Simulation summary

Within DFT-HSE06, KMn(CN)3 (P21/c) is found to have a theoretical energy gap of 1.99 eV.
Within DFT-r2SCAN, Ag$_3$GeF$_8$ (C222, #21) is found to have a per-atom electron population of the occupied F(2p) states of 5.6 and a centroid of the occupied F 2p PDOS (E$_F$ = 0) of -4.46 eV.
C$_8$H$_{17}$NO$_2$ (P2$_1$, #4) was studied in r²SCAN+rVV10, where its volume per atom equals 7.4 Å³ per atom.
The 121Sb Mössbauer spectrum of Am3SbO7 (P-1) was studied in DFT-r2SCAN, where its average Mössbauer isomer shift (IS) referenced to InSb equals 7.25 mm/s.